Simulation summary

Calculations on PaTl<sub>2</sub>K<sub>3</sub>Se<sub>6</sub> (C2/m) with r2SCAN+rVV10 yield an electrons per atom (filled shells, K 3p) of 6.0, a band centre from the Fermi level (filled shells, K 3p) of -13.75 eV, an electrons per atom (filled shells, Tl 6s) of 1.6, a band centre from the Fermi level (filled shells, Tl 6s) of -4.80 eV, an electrons per atom (filled shells, Tl 6p) of 1.3 and an electrons per atom (filled shells, Pa 6d) of 2.8.
Calculations on RhAcTeO<sub>6</sub> (P312) with DFT (r2SCAN) yield an electrons per atom (filled shells, Rh 4d) of 7.3, a band centre from the valence band top (filled shells, Rh 4d) of -1.98 eV, an electrons per atom (filled shells, Ac 6d) of 0.9, a band centre from the valence band top (filled shells, Ac 6d) of -4.25 eV, an electrons per atom (filled shells, Ac 5f) of 0.4 and a band centre from the valence band top (filled shells, Ac 5f) of -3.59 eV.
With DFT (r2SCAN), we obtain for RhRuZr<sub>2</sub> (P4/mmm) an electrons per atom (filled shells, Zr 4d) of 2.9, a band centre from the Fermi level (filled shells, Zr 4d) of -3.15 eV, an electrons per atom (filled shells, Ru 4d) of 7.4, a band centre from the Fermi level (filled shells, Ru 4d) of -3.00 eV, an electrons per atom (filled shells, Rh 4d) of 8.3 and a band centre from the Fermi level (filled shells, Rh 4d) of -3.34 eV.
With r2SCAN+rVV10, we obtain for C13H8AuN3S2 (C2) an electrons per atom (filled shells, Au 5d) of 9.1, a band centre from the valence band top (filled shells, Au 5d) of -4.39 eV, an electrons per atom (filled shells, C 2p) of 2.7, a band centre from the valence band top (filled shells, C 2p) of -4.92 eV, an electrons per atom (filled shells, N 2p) of 3.7 and a band centre from the valence band top (filled shells, N 2p) of -4.19 eV.
With DFT (r2SCAN), we obtain for HfMg<sub>30</sub>CaO<sub>32</sub> (P4/mmm) an electrons per atom (filled shells, Hf 5d) of 2.7, a band centre from the Fermi level (filled shells, Hf 5d) of -4.97 eV, an electrons per atom (filled shells, O 2p) of 5.5 and a band centre from the Fermi level (filled shells, O 2p) of -7.81 eV.
With r2SCAN+U+rVV10, we obtain for K3Mn2SnCl9 (P-3m1) an electrons per atom (filled shells, Sn 5p) of 1.4, an electrons per atom (filled shells, Cl 3p) of 5.7 and a band centre from the valence band top (filled shells, Cl 3p) of -2.96 eV.
With r2SCAN+U, we obtain for PuCa<sub>2</sub>TlCl<sub>8</sub> (P2/m) an electrons per atom (filled shells, Tl 6s) of 2.0, a band centre from the valence band top (filled shells, Tl 6s) of -3.06 eV, an electrons per atom (filled shells, Tl 6p) of 0.7, an electrons per atom (filled shells, Pu 6d) of 1.7, an electrons per atom (filled shells, Pu 5f) of 5.2 and a band centre from the valence band top (filled shells, Pu 5f) of -0.67 eV.
Calculations on Nb<sub>2</sub>Ta<sub>3</sub>Ti (Cmmm) with DFT (r2SCAN) yield an electrons per atom (filled shells, Ti 3d) of 2.8, a band centre from the Fermi level (filled shells, Ti 3d) of -1.25 eV, an electrons per atom (filled shells, Ta 5d) of 4.0, a band centre from the Fermi level (filled shells, Ta 5d) of -1.66 eV, an electrons per atom (filled shells, Nb 4d) of 4.4 and a band centre from the Fermi level (filled shells, Nb 4d) of -1.70 eV.
Calculations on Ba<sub>2</sub>HI<sub>2</sub>Cl (P-4m2) with r2SCAN+rVV10 yield an electrons per atom (filled shells, Cl 3p) of 5.8 and a band centre from the valence band top (filled shells, Cl 3p) of -3.32 eV.
With DFT (r2SCAN), we obtain for SrMgAu2Al (I-4m2) an electrons per atom (filled shells, Au 5d) of 9.7, a band centre from the Fermi level (filled shells, Au 5d) of -5.17 eV, an electrons per atom (filled shells, Al 3p) of 2.8 and a band centre from the Fermi level (filled shells, Al 3p) of -2.98 eV.
With DFT (r2SCAN), we obtain for In<sub>3</sub>Fe<sub>2</sub>Hf<sub>3</sub> (P-62m) an electrons per atom (filled shells, Hf 5d) of 3.2, a band centre from the Fermi level (filled shells, Hf 5d) of -2.14 eV, an electrons per atom (filled shells, Fe 3d) of 6.8, a band centre from the Fermi level (filled shells, Fe 3d) of -2.12 eV, an electrons per atom (filled shells, In 5s) of 1.0 and a band centre from the Fermi level (filled shells, In 5s) of -6.38 eV.
With DFT (r2SCAN), we obtain for Ba2CaSi4B2O14 (I-42m) an electrons per atom (filled shells, O 2p) of 5.2 and a band centre from the valence band top (filled shells, O 2p) of -2.57 eV.